Simulation summary

Task: estimate the PET-OMat-S (machine-learned potential) result for SrPdCd₄ [P6̄m2, no. 187].
Answer: elastic constant C44 22.15 GPa, Poisson's ratio (Hill average) 0.322, longitudinal speed of sound in a polycrystal 3.277 km/s, transverse speed of sound in a polycrystal 1.679 km/s and elastic Debye temperature 193.1 K